Calculated properties

[ωB97M-V/SMD//B3LYP-D4] transition state of the first step in aqueous-phase Ta-O cleavage of the Ta₂O₅ model compound TaO(OH)₂-OTaO(OH)₂ by F⁻, 4 further explicit waters, etchant at 1 mol/L, a path on which the metal first binds the new group; at this point: Ta-F forms: Wiberg bond index of the Ta–O bond to the leaving group = 0.77, IAO atomic charge at the Ta centre = 1.91 e, IAO charge q(O) of the leaving atom = -0.83 e, Ta-F WBO (bond being formed) = 0.04